First-principles data

rhombohedral Mg<sub>2</sub>Zn<sub>5</sub>S<sub>4</sub>Se<sub>3</sub> (R3m, #160) by hybrid DFT (HSE06) -> calculated band gap 2.8 eV
orthorhombic W<sub>2</sub>Ru<sub>2</sub>Cu<sub>3</sub>Ni (Pmmm, #47) by hybrid DFT (HSE06) -> electronic DOS in a window of about ±0.4 eV centered on the Fermi energy 0.512 states/eV per atom
CuScS2 (P-4m2) by HSE06+BSE -> median photon energy hν for optical transitions 4.542 eV
monoclinic ordered Sn<sub>0.5</sub>Ge<sub>0.125</sub>Si<sub>0.375</sub> (Cm, #8), (001) in-plane biaxial strain of +1.6%, no out-of-plane cell relaxation by DFT (r2SCAN) -> mean nearest-neighbor separation 2.525 Å, shortest Si nearest-neighbour distance 2.384 Å, d<sub>max</sub> from Si to its first coordination shell 2.713 Å
trigonal In<sub>2</sub>AlPAs<sub>2</sub> (P3m1, #156), at 3 gigapascals by DFT (PBEsol) -> conduction-band effective mass 0.06 m_0
trigonal Sc<sub>6</sub>O (P-31m, #162) by r²SCAN+rVV10 (remark: doubtful: it includes the strain energy of another functional's geometry) -> ΔE<sub>f</sub> -0.9 eV atom⁻¹
LiNCO (R3m) by mBJ (remark: doubtful) -> harmonic mean of the directional hole effective masses 2.458 m_0
tetragonal HfTaGe (I4/mmm, #139) by MACE-MPA-0 (machine-learned potential) -> lowest optical-branch frequency at the BZ center (negative for an imaginary mode) 78.52 cm-1